Simulation summary

When wurtzite GaN with Mg on 16.7% of the cation sites and Hf on 16.7% of the cation sites ((0001) film at +2% biaxial strain, one quasi-random Ga32Mg8Hf8N48 cell) is calculated with r²SCAN (remark: not checked against measurements), the static dielectric constant perpendicular to c at fixed strain is 10.77 and the static dielectric constant along c at fixed strain is 13.57. We ran rev-vdW-DF2 on Ru(CH2CHCHCH) adsorbed on Ru(10-11) and found that its shortest adsorbate-surface Ru-Ru bond length is 2.42 angstrom, its nearest surface Ru distance from adsorbate C is 2.04 angstrom, its nearest surface Ru distance from adsorbate H is 1.89 angstrom, its C-H bond length of the adsorbed species is 1.19 angstrom, its longest C–C bond in the adsorbed species is 1.46 angstrom and its longest Ru-C bond length in the adsorbate is 2.15 angstrom. We ran r²SCAN+rVV10 on a vacuum-separated Hf0.5Zr0.5O2 (100) slab containing 12 cation planes and constructed from the antipolar orthorhombic structure (space group Pbca) (orientation given in the axes of a 10.0 × 5.2 × 5.1 Å cell, Hf planes alternating with Zr planes, both faces clean) (remark: not checked against measurements) and found that its cation layer 1 effective coordination number (layers numbered from the surface, mean of top and bottom) is 5.4, its cation layer 2 effective coordination number (layers numbered from the surface, mean of top and bottom) is 6.8, its cation layer 3 effective coordination number (layers numbered from the surface, mean of top and bottom) is 6.9, its cation layer 4 effective coordination number (layers numbered from the surface, mean of top and bottom) is 6.9, its cation layer 5 effective coordination number (layers numbered from the surface, mean of top and bottom) is 6.9 and its cation layer 6 effective coordination number (layers numbered from the surface, mean of top and bottom) is 6.9. When one H2 molecule in amorphous SiCN:H with a hydrogen content of 39 at.% (simulation cell Si36N22C28H54) (site: one cell's bottleneck, ring: 13 Si, 10 C, 3 N, center to nearest atom of undisturbed glass: 1.99 Å, shortest contact: H–H 2.13 Å) is calculated with r²SCAN on r²SCAN+rVV10 geometries (remark: not checked against measurements; the glass is a bond-switching model), the Ea for permeation (highest transition state on the easiest route through the glass vs. the free gas) is 0.28 eV and the diffusion activation energy ED (maximum along the most favourable pathway through the glass, measured from the most stable site) is 0.33 eV. We ran r²SCAN ΔSCF on r²SCAN+rVV10 geometries on a surface Hf atom (bonded to 6 O, and to Ru of the adsorbate; 1.6 Å below the adsorbate-free surface's top heavy atom) beside the adsorbed product of the step O-H* + Ru(EtCp)(dmpd) → O-Ru(EtCp)* + Hdmpd (dmpd = 2,4-dimethylpentadienyl) on hydroxylated monoclinic HfO2 (-111) facet with 2.3 terminal OH and 2.3 μ-OH groups per nm² (coverage = 0.76/nm2) (remark: its lab check passed, but had no case like this; the product may have lower forms; less sure for a transition metal in a compound) and found that its XPS chemical shift of Hf 4f7/2 from the substrate component is -0.34 eV, its Hf 4f7/2 XPS shift due to initial-state effects, measured from the substrate's own peak is -0.18 eV and its final-state relaxation term in BE(Hf 4f7/2) − BE(substrate Hf 4f7/2) is -0.16 eV. We ran r²SCAN+rVV10 on one Cr atom on a free-standing trigonal-prismatic (1H) MoTe2 monolayer missing one Te atom from its upper face (adatom site after deposition from below) and found that its electrons lost by Cr according to Bader charge analysis is 0.70 e, its atomic moment of chromium by Hirshfeld analysis is 4.49 μ_B, its spin moment of the whole cell (N↑ − N↓) is 6 μ_B and its distance of closest approach between Cr and Te atoms is 2.67 angstrom. When the gas-phase reaction Ir(acac)3 → Ir(acac)2(CH3) + CH3C(O)CHCO (acac: acetylacetonate) is calculated with transition-state theory on r²SCAN-D4//PBE0-D3(BJ) with Lindemann falloff (remark: the same calculation in ωB97M-V missed its lab check on main-group rates; a bond opens before this saddle, over an unknown barrier), the decadic logarithm of the maximum rate coefficient in s⁻¹ at 300 °C in 100 Pa of N2 is -17.7. We ran rev-vdW-DF2 on Ni in place of one Co atom 0.1 Å below the Co/Si-terminated CoSi(100) surface and found that its Ni height above the topmost atoms of the clean surface is -0.06 angstrom, its Ni displacement from the ideal lattice site is 0.02 angstrom, its shortest Ni–Si distance is 2.29 angstrom, its shortest Ni–Co distance is 2.60 angstrom, its atoms-in-molecules (AIM) charge of nickel is -0.43 e and its maximum host-atom displacement is 0.04 angstrom. We ran r²SCAN+rVV10 on a 3-atom Ru cluster on β-Si3N4(10-10) with 4.5 NH2 and 4.5 NH per nm² (lowest form found, unreacted with the surface) (remark: this method missed its lab check; may include a change of the surface itself; rests on an intact structure that is metastable against reacting with the surface) and found that its energy released per atom when isolated adatoms aggregate into the cluster (positive if exothermic) is 1.66 eV, its reaction energy for cluster(N) → cluster(N−1) + isolated adatom, all adsorbed is 2.76 eV, its E_form per atom (vs. bulk metal) is 3.54 eV and its binding energy per atom relative to free atoms (positive = bound) is 3.13 eV. When EtOH adsorbed on hydroxylated wurtzite ZnO(10-10), with 3.0 terminal OH, 3.0 bridging OH and 3.0 H2O per nm² (associative (non-dissociative) adsorption at 0.75 nm⁻²) is calculated with ωB97M-V//r²SCAN+rVV10 (remark: not checked against measurements), the adsorption energy, negative when adsorption is favourable is -0.74 eV. When the NiAl(110)/Ru(0001) coincidence interface containing interstitial oxygen (interfacial solute density of one atom per 0.93 nm², 8:15 surface cells in coincidence at 30°, ruthenium layer strained by -0.2% and -2.2%) is calculated with PBEsol (remark: not checked against measurements; an idealized interface, with no sites tried inside the Ru), the E_seg,min (bulk interstitial reference in NiAl, negative = bound) is -0.68 eV. We ran ωB97M-V without VV10//ωB97X-D3(BJ) on gaseous InHBr2 (name: dibromohydridoindium) and found that its permanent electric dipole moment is 2.13 D. We ran B2GP-PLYP-D3(BJ)//ωB97X-D3(BJ) on the gas-phase dissociative electron attachment e⁻ + CuCl(PF3) → Cu(PF3)⁻ + Cl (remark: not checked against measurements) and found that its thermochemical reaction threshold ΔE(0 K) is 3.73 eV. We ran transition-state theory on HSE06-D3(BJ)//r²SCAN+rVV10 on the reaction Pb (adatom) + Si (top layer) → Pb (top layer) + Si (adatom) (an adatom's exchange into the top layer) on clean Si(001)-(2×1) under −1.5% biaxial strain (2.29 nm² supercell) (remark: not checked against measurements; a higher saddle may lie on the way; a structure isn't fully relaxed) and found that its base-10 logarithm of the barrier-crossing rate constant in s⁻¹ at 400 °C is 1.8, its base-10 logarithm of the barrier-crossing rate constant in s⁻¹ at 600 °C is 4.3, its base-10 logarithm of the barrier-crossing rate constant in s⁻¹ at 800 °C is 5.9 and its base-10 logarithm of the barrier-crossing rate constant in s⁻¹ at 1000 °C is 7.0. When Cl diffusion in bulk Mo is calculated with PBEsol (remark: the same calculation in r2SCAN missed its lab check), the overall diffusion activation energy (migration plus any defect formation) is 3.16 eV. We ran r²SCAN on a Ga atom (neighbours O at 1.82, 1.83 and 1.89 Å; H at 1.63 Å; nearest metal Ga at 3.11 Å; 1.63 Å from the defect) at an O vacancy holding one H (charge +1; as H on metal; the missing O was bonded to 1 Ga and 3 Zn; nearest metals Ga at 1.8 Å, Zn at 1.9 Å, Zn at 2.9 Å, Zn at 3.1 Å and Ga at 3.3 Å) in InGaZnO4 quenched into the amorphous state at 3 K ps⁻¹ (remark: such values missed their lab check; a learned potential made the glass; includes a lasting rearrangement of the glass) and found that its gallium-71 quadrupolar coupling C_Q is 13.9 MHz and its EFG asymmetry parameter η is 0.79. When F on S's site in 3R-MoS2 (R3m) (on the 3a site with 3 Mo neighbours at a mean 2.40 Å) is calculated with r²SCAN+rVV10 with HSE06 band edges (remark: this method missed its lab check on levels), the ZPL (e⁻ capture at q = +1) is 0.73 eV, the lattice relaxation energy for electron capture by the +1 charge state is 0.23 eV, the mean energy of the phonons coupled to electron capture by a center of charge +1 is 18 meV, the lower bound on the Huang–Rhys factor S for electron capture in charge state +1 is 12.7, the classical nonradiative multiphonon (NMP) barrier for electron capture in charge state +1 is 0.27 eV and the full width at half maximum of the emission band at 300 K for electron capture at charge +1 is 0.26 eV. When boron trapped by the aluminum vacancy in nickel monoaluminide (NiAl) (Pm-3m) (B adjacent to 8 Ni and 6 Al) is calculated with r²SCAN+rVV10 on rescaled r²SCAN geometries (remark: not checked against measurements; the lone vacancy reconstructs, with one Ni atom moved from its own site to a site of Al), the interstitial B–vacancy binding energy without zero-point correction (positive = attractive) is 3.00 eV and the trapping energy of interstitial boron at the vacancy (positive if trapping is favourable, including r2SCAN zero-point energy) is 3.09 eV. We ran DLPNO-CCSD(T)/CBS//B3LYP-D4 plus ωB97M-V/SMD solvation on HF-mediated Si–N bond breaking with H3O⁺ participation in the SiF3-NHSiH3 cluster model of SiN_x in aqueous media (associative reaction path, 1 M etchant as a preformed complex, 3 added explicit waters) (remark: this method missed its lab check; the change with temperature is unreliable; rough, as its top isn't a saddle; ωB97M-V's Si-N barriers are far below those from measured etch rates) and found that its log10 of the pseudo-first-order Eyring rate constant per bond in s⁻¹ at 80 °C and 1 mol/L preassociated etchant is 5.6. We ran PBEsol on Y3SnC (Pm-3m) (r2SCAN structure) and found that its vF (Fermi-surface average) is 4.39 ×10⁵ m/s. When the gas-phase ion-pair formation e⁻ + InEt → In⁺ + C2H5⁻ + e⁻ is calculated with ωB97M-V//ωB97X-D3(BJ) (remark: not checked against measurements), the thermochemical reaction threshold ΔE(0 K) is 7.94 eV. When a single gas-phase pair of neutral P and Os atoms (lowest-energy state found, ratio of the interatomic potential to the unscreened nuclear repulsion) is calculated with scalar-relativistic r²SCAN (remark: not checked against measurements), the screening function of the repulsive pair potential at 0.6 Å is 0.0321, the screening function of the repulsive pair potential at 0.7 Å is 0.0221 and the screening function of the repulsive pair potential at 0.8 Å is 0.0154. We ran rev-vdW-DF2//r²SCAN+rVV10 on the reaction 1/2 S2(g) → S(surface) on iridium (111) surface, bare before adsorption, with 5.2 × 10¹⁴ S atoms/cm² adsorbed (0.76 nm² supercell) (remark: r2SCAN+rVV10 missed its lab check) and found that its mean energy change of the reaction on going from zero to this coverage is -3.00 eV and its mean energy of reaction for raising the coverage from 3.9 per nm² to this value is -2.91 eV. We ran transition-state theory on optB88-vdW//r²SCAN+rVV10 on the reaction BuSH → SBu* + H* (by S-H scission; BuSH = butanethiol) on Co(0001), with a full layer of H in fcc hollows (0.84 nm² cell, gas at 10 Pa) (remark: r2SCAN+rVV10 missed its lab check on sticking probabilities) and found that its kB T² d ln k/dT for the reaction from the adsorbed state at 250 °C is 0.99 eV, its base-10 logarithm of the unimolecular rate constant from the adsorbed state in s⁻¹ at 250 °C is 2.1, its log10 of the reverse rate constant in s⁻¹ at 250 °C is 12.4 and its lg of the reactive collision probability at the surface at 250 °C is -9.1.